Calculated properties

Within r²SCAN, Ag1 Cu2 Ir1 (P2/m) is found to have an atomic volume of 14 A^3/atom. Hf1 N4 Ti2 V1 (Pmm2) was studied in optB86b-vdW, where its atomic volume equals 10 A^3/atom. Al2 Ga1 N2 Sb1 (I-4m2) was studied in MS1, where its atomic volume equals 16 A^3/atom. VTaCN (P-6m2) was studied in r²SCAN, where its atomic volume equals 12 A^3/atom.